Calculated properties

tetragonal AlSbO₄ (aluminum antimonate) (#109) by r2SCAN+rVV10 → ΔHf -2.38 eV/atom
monoclinic CsCuThSe₃ (#11) by DFT (r2SCAN) → ΔHf -1.53 eV/atom
trigonal Cu₃P (cuprous phosphide) (#164) by DFT (r2SCAN) → ΔHf -0.01 eV/atom [lab value: Cu3P (P63cm): formation enthalpy = -152.3 kJ/mol (298 K)]
orthorhombic BeSiO₃ (#40) by hybrid DFT (HSE06) → ΔHf -2.80 eV/atom
AlB2 (P6/mmm) by DFT (PBE) → ΔHf -0.04 eV/atom [lab value: formation enthalpy = -16 kcal/mol (298 K)]
Ti2NbRh (Fm-3m) by DFT (r2SCAN) → ΔHf -0.38 eV/atom
tetragonal CsSr₂ReO₆ (#85) by DFT (r2SCAN) → ΔHf -2.47 eV/atom
α′-hafnium molybdate by hybrid DFT (HSE06) → ΔHf -2.41 eV/atom
hexagonal ReOs₆ (#176) by DFT (r2SCAN) → ΔHf -0.05 eV/atom
tetragonal NaZn₂InTe₄ (#121) by DFT (r2SCAN) → ΔHf -0.61 eV/atom
hexagonal Sc₂WOs₃ (#194) by DFT (r2SCAN) → ΔHf -0.38 eV/atom
trigonal CrOF (#156) by r2SCAN+rVV10 → ΔHf -2.58 eV/atom
cubic Rh₈Cd₅Sn₃ (#221) by DFT (r2SCAN) → ΔHf -0.37 eV/atom
rhombohedral Ra₂ScNbO₆ (#166) by DFT (r2SCAN) → ΔHf -3.31 eV/atom
triclinic CsVSe₂ (#2) by DFT (r2SCAN) → ΔHf -1.21 eV/atom
rhombohedral Eu₄Be₃Ge₃F₂ (#160) by DFT (r2SCAN) → ΔHf -1.42 eV/atom